DFT results

Mg<sub>2</sub>Ta<sub>7</sub>V<sub>2</sub>Be<sub>32</sub>C<sub>26</sub> (R3m)
functional: DFT-r2SCAN
calculated energy band gap: 0.00 eV

VGaSi<sub>2</sub> (P4/nmm)
functional: DFT-r2SCAN
ΔE<sub>f</sub>: -0.15 eV/atom

ZrMn<sub>2</sub>Ru<sub>3</sub> (P-3m1)
functional: DFT-r2SCAN
magnetic moment per atom: 0.00 μ_B/atom

CsBeVS<sub>3</sub> (R3m)
functional: DFT-r2SCAN
remark: the magnetic order is undecided
magnetic moment per atom: 0.33 μ_B/atom

PtGe<sub>2</sub>O<sub>6</sub> (P4<sub>2</sub>/mnm), NM calculation
functional: DFT-r2SCAN
calculated E<sub>g</sub>^dir: 1.99 eV

NiPd<sub>3</sub>Te (I4/mmm)
functional: DFT-r2SCAN
density: 10.32 g/cm3
E<sub>coh</sub>: 3.99 eV/atom
DOS at the Fermi level: 0.634 per eV per atom

Mn<sub>3</sub>GaB (Pm-3m)
functional: DFT-r2SCAN
density: 6.23 g/cm3
signed distance to the hull of all other phases (positive above): 158 meV atom⁻¹
E<sub>coh</sub>: 3.89 eV/atom
DOS at the Fermi level: 0.40 per eV per atom

Cr<sub>9</sub>Te (P4/nmm)
functional: r²SCAN+rVV10
density: 6.30 g/cm3
signed distance to the hull of all other phases (positive above): 94 meV atom⁻¹
E<sub>coh</sub>: 3.61 eV/atom
DOS at the Fermi level: 0.04 per eV per atom

SrBiRuO6 (P312)
functional: DFT-r2SCAN
magnetic moment per atom: 0.00 μ_B/atom

cubic BaNbO<sub>3</sub>
functional: DFT-r2SCAN
magnetic moment per atom: 0.00 μ_B/atom

BaFe<sub>6</sub>As<sub>4</sub>O<sub>20</sub> (Pm)
functional: r²SCAN+U
highest magnetic moment on any atom: 3.84 μB
saturation magnetisation μ_0M_s: 0.00 T
energy of the lowest non-ferromagnetic order relative to the ferromagnetic state: -150.9 meV per magnetic atom

α-Zn<sub>3</sub>(PO<sub>4</sub>)<sub>2</sub>
functional: DFT-r2SCAN
shear modulus G: 23 GPa
tensile modulus: 57 GPa

TiO<sub>2</sub>(N<sub>2</sub>O<sub>4</sub>) (P-1)
functional: r²SCAN+U+rVV10
mean atomic volume: 12.4 Å³/atom

Sc<sub>3</sub>B<sub>4</sub>C (C2/m)
functional: DFT-r2SCAN
remark: the magnetic order is undecided
highest magnetic moment on any atom: 0.05 μB
saturation magnetisation μ_0M_s: 0.01 T
modulus of the electron spin polarization P(E<sub>F</sub>): 0.00 %

Cu<sub>3</sub>SiTe (P1)
functional: r²SCAN+rVV10
magnetic moment per atom: 0.00 μ_B/atom

HfNb<sub>2</sub>O<sub>7</sub> (Cm)
functional: r²SCAN+rVV10
mean atomic volume: 14.0 Å³/atom